We ran DFT (r2SCAN) on an O atom (bonded to 2 Ga and 1 Zn; 3.54 Å from the defect) at an O vacancy (charge 0; the missing O was bonded to 1 In, 1 Ga and 2 Zn; nearest metals In at 1.7 Å, Zn at 1.9 Å, Zn at 2.1 Å, Ga at 2.6 Å and In at 3.3 Å) in non-crystalline InGaZnO₄ (remark: not checked against measurements; a learned potential made the glass; with the core hole its sign may differ) and found that its initial-state O 1s core-level binding energy shift relative to the O average in the defect-free film is -0.44 eV and its defect-induced initial-state shift in the O 1s binding energy of the same atom is -0.05 eV.